Simulation summary

We ran r2SCAN meta-GGA on CaBi₂TeO₈ in Cmmm and found that its heat of formation is -1.45 eV per atom. We ran r2SCAN meta-GGA on Cu5Si in P4/mmm and found that its heat of formation is 0.06 eV per atom. When CdTeO₄ in P2/c is calculated with r2SCAN meta-GGA, the heat of formation is -1.18 eV per atom. We ran r2SCAN meta-GGA on V₃Ir₃Pt₂ in Immm and found that its heat of formation is -0.52 eV per atom.